Simulation summary

compound & space group & case & theory & result \\
\hline
PbSb2O6-type CaSb2O6 & P-31m & - & DFT-HSE06 & electron effective mass m* 0.40 m_0 \\
ZnCuOS(11$\bar{2}$0) surface & P3m1 & 10.0 Å thick layer & DFT-PBEsol & work function Φ 5.61 eV \\